the gas-phase ion-pair formation e⁻ + ZrCl(OEt) → ZrCl⁺ + OEt⁻ + e⁻
functional: B2GP-PLYP-D3(BJ)//ωB97X-D3(BJ)
remark: not checked against measurements; a ground state's spin is unsure
Eth (thermochemical, 0 K): 10.25 eV

gas-phase dissociative ionization e⁻ + GeH2Et → GeH2 + C2H5⁺ + 2 e⁻
functional: B2GP-PLYP-D3(BJ)//ωB97X-D3(BJ)
remark: not checked against measurements
Eth (thermochemical, 0 K): 10.11 eV

gas-phase dissociative electron attachment e⁻ + WCl5(NCMe) → WCl5⁻ + MeCN, NCMe: acetonitrile
functional: PBE0-D3(BJ)//ωB97X-D3(BJ)
remark: not checked against measurements
Eth (thermochemical, 0 K): -2.45 eV

the gas-phase dissociative ionization e⁻ + Mo(O)H → MoO⁺ + H + 2 e⁻
functional: CCSD(T)//ωB97X-D3(BJ)
remark: not checked against measurements; some of this molecule's thresholds have a large triples correction; a ground state's spin is unsure
Eth (thermochemical, 0 K): 10.38 eV

gas-phase DEA channel Si(NC4H8) + e⁻ → Si⁻ + NC4H8, ligand: pyrrolidino
functional: B2GP-PLYP-D3(BJ)//ωB97X-D3(BJ)
remark: not checked against measurements
Eth (thermochemical, 0 K): 2.64 eV

gas-phase dissociative electron attachment e⁻ + BMe(OEt) → B(OEt) + CH3⁻
functional: B2GP-PLYP-D3(BJ)//ωB97X-D3(BJ)
remark: not checked against measurements
Eth (thermochemical, 0 K): 2.43 eV

gas-phase dissociative electron capture by [BCl3(thf)] producing Cl⁻ and neutral [BCl2(thf)], thf: tetrahydrofuran
functional: PBE0-D3(BJ)//ωB97X-D3(BJ)
remark: not checked against measurements
Eth (thermochemical, 0 K): 1.37 eV

S atom elimination from RuS3 upon gas-phase electron capture to leave the RuS2⁻ anion
functional: r²SCAN-D4//ωB97X-D3(BJ)
remark: not checked against measurements; the double hybrid and the other functionals disagree; a ground state's spin is unsure
Eth (thermochemical, 0 K): 1.60 eV